ordered Hf$_{0.5}$Zr$_{0.5}$O$_2$ (space group Pc), defect pair of carbon incorporated on the oxygen sublattice and strontium incorporated on the hafnium sublattice, polar orthorhombic phase, alternating Hf/Zr (001) layers, charge state 0, O site coordinated by 2 Zr (2.04–2.16 Å) and 1 Hf (2.13 Å); DFT-r2SCAN (remark: such values missed their lab check, which had only other elements); initial-state ΔBE(Zr 3d) vs. defect-free crystal (single atom at r = 2.4 Å from defect center) -0.95 eV; initial-state ΔBE(Zr 3d) vs. defect-free crystal (single atom at r = 2.5 Å from defect center) -0.45 eV
monoclinic ZrO2 (space group P21/c), Ca on Zr's site next to Ti on Zr's site, charge -2; DFT-r2SCAN (remark: such values missed their lab check, which had only other elements); initial-state ΔBE(Zr 3d) vs. defect-free crystal (single atom at r = 3.1 Å from defect center) -0.32 eV; initial-state ΔBE(Zr 3d) vs. defect-free crystal (single atom at r = 4.2 Å from defect center) -0.50 eV